DFT results

adsorbed NH3 + adsorbed Cl → adsorbed NH2 + adsorbed HCl on Si-terminated TaSi2(10-12) by r²SCAN+rVV10//rev-vdW-DF2 (remark: not checked against measurements) → reaction energy for separately adsorbed reactants and products 0.84 eV
the reaction SiN* → N* + Si* on Mo(110) by RPBE//rev-vdW-DF2 (remark: not checked against measurements) → reaction energy for separately adsorbed reactants and products -0.49 eV
H-terminated Si(001)-(2×1), reaction SiHSiH3(g) + H* → SiH2(SiH3)* (insertion in a surface bond) at a surface Si atom, 2.36 nm² cell by ωB97M-V//r²SCAN+rVV10 with a CCSD(T) cluster correction (remark: not checked against measurements; a structure isn't fully relaxed) → ΔE_rxn from the separated reactants to the product -2.87 eV
CH3CH2CH2* dissociation to CH3CHCH2* + H* on the NiSi(111) surface exposing both Ni and Si by RPBE//rev-vdW-DF2 (remark: not checked against measurements) → reaction energy for separately adsorbed reactants and products 0.04 eV
elementary step SiCl2F2* + * → SiCl2F* + F* on C54-TiSi2(111) with Si termination by RPBE//rev-vdW-DF2 (remark: not checked against measurements) → reaction energy for separately adsorbed reactants and products -0.02 eV
reaction H2* + O* → OH* + H* on Ru(10-15) precovered with 8.9 O per nm², 1.35 nm² cell by RPBE//rev-vdW-DF2 (remark: not checked against measurements; the layer rearranges into a higher form than its reference, and a lower one may exist; the search may have missed a lower arrangement of the layer) → reaction energy for separately adsorbed reactants and products -1.01 eV
Ni(PF3)4* → Ni(PF3)3* + PF3* on Si-terminated NiSi2(111) by RPBE//rev-vdW-DF2 (remark: this method puts whole depositions too far uphill) → reaction energy for separately adsorbed reactants and products 0.61 eV
SiCO glass without hydrogen (carbon content 9 at.%, represented by Si42C10O64), reaction Si-O + HF → Si-F + H-O of one molecule with one Si-O bond, at one 1.61 Å bond picked as typical, with the attacked Si bonded to 4 O, and the leaving O to 2 Si at an angle of 122° to the bond by PBE0-D3(BJ) on r²SCAN+rVV10 geometries (remark: the same calculation in r2SCAN+rVV10 missed its lab check on reaction energies; the glass is a bond-switching model; the attacked bond doesn't fully break) → ΔE_r with respect to the isolated gas molecule and the empty glass host (exothermic if < 0) 0.26 eV